Simulation summary

Crystal & Space group & Method & Remark & Highest zone-center phonon frequency [cm⁻¹] \\
\hline
VNiSi & #216 & GGA-PBE & without LO-TO splitting & 322 \\